Calculated properties

Calculations on a substitutional Sb impurity at the Al site (Sb_Al) in purple plague (Al2Au) (site fraction 1/16) with PBEsol yield a density of states within about 0.4 eV of the Fermi level of 0.268 states/eV per atom. With BEEF-vdW, we obtain for a neutral Ru-on-Hf antisite defect (Ru_Hf) in NiRuHfSi2 (I-4m2) (supercell of 25 atoms) a density of states within about 0.4 eV of the Fermi level of 0.520 states/eV per atom. Calculations on AgPtSr4 (P4/mmm) with PBEsol yield a density of states within about 0.4 eV of the Fermi level of 0.644 states/eV per atom. With HSE06, we obtain for a substitutional Ge impurity at the In site (Ge_In) (next to 4 N) in In4N3As (Cm) (site fraction 1/16) a density of states within about 0.4 eV of the Fermi level of 0.057 states/eV per atom. Calculations on a neutral Hf vacancy defect (Vac_Hf) (13-fold site) in In2PtHf6 (P-62m) (supercell of 27 atoms) with optB88-vdW yield a density of states within about 0.4 eV of the Fermi level of 0.885 states/eV per atom. With PBEsol, we obtain for a substitutional Mn impurity at the Ni site (Mn_Ni) in Ni2Mg (Fd-3m) (site fraction 1/16) a density of states within about 0.4 eV of the Fermi level of 0.868 states/eV per atom, a spin polarisation near the Fermi level of 1.71 % and a largest spin moment on one atom of 2.720 μB. Calculations on a neutral In vacancy defect (Vac_In) in InCuTe2 (R3m) (supercell of 28 atoms) with PBEsol yield a density of states within about 0.4 eV of the Fermi level of 0.357 states/eV per atom. Calculations on a substitutional Co impurity at the Al site (Co_Al) in AlNi2O4 (I41/amd) (site fraction 1/4) with WC yield a density of states within about 0.4 eV of the Fermi level of 0.570 states/eV per atom, a spin polarisation near the Fermi level of 58.41 %, a net spin moment of the cell of 13.99 μB and a largest spin moment on one atom of 2.199 μB. Calculations on a neutral Ba vacancy defect (Vac_Ba) (13-fold site) in GaBa4O (Pmn21) (supercell of 24 atoms) with r2SCAN+D3(BJ) (remark: doubtful: a label or description may not fit the structure that was computed) yield a density of states within about 0.4 eV of the Fermi level of 0.904 states/eV per atom. With HSE06, we obtain for a substitutional B impurity at the P site (B_P) (next to 4 Sc, 4 Ti and 1 Zr) in Ti2ZrScP2 (I4mm) (site fraction 1/10) a density of states within about 0.4 eV of the Fermi level of 0.583 states/eV per atom. With PBEsol, we obtain for Nb4Ti3Ta2 (Fmmm) a density of states within about 0.4 eV of the Fermi level of 1.565 states/eV per atom and a highest zone-centre vibration of the computed cell of 203.1 cm⁻¹. Calculations on Pt2Co4NiAl7 (Pm) with TPSS yield a density of states within about 0.4 eV of the Fermi level of 0.364 states/eV per atom, a spin polarisation near the Fermi level of 16.21 % and a largest spin moment on one atom of 0.742 μB.